At the vdW-DF-C09 level, VMoIr10 (space group Imm2) (remark: doubtful: it includes the strain energy of another functional's geometry) shows a mixing enthalpy with respect to P-62m MoIr<sub>5</sub> and P-62m VIr<sub>5</sub> of -0.400 meV/atom.